[PBEsol] NaCl-type ScBi, r2SCAN-optimized geometry (remark: without dispersion, so weakly bound layers or chains may lie too far apart): Fermi velocity averaged over the Fermi surface = 6.49 ×10⁵ m/s
[r2SCAN] WAs2 (C2/m), r2SCAN structure, axes b < c < a: Fermi velocity averaged over the Fermi surface = 4.56 ×10⁵ m/s
[HSE06] zirconium arsenide Zr₃As₂ (Pnma, orthorhombic), r2SCAN-optimized geometry with lattice parameters b < c < a: Fermi velocity averaged over the Fermi surface = 3.33 ×10⁵ m/s
[r²SCAN + spin-orbit coupling] hafnium nickel phosphide HfNi₄P₂ (P4₂/mnm, tetragonal), r2SCAN-optimized geometry: Fermi velocity averaged over the Fermi surface = 2.77 ×10⁵ m/s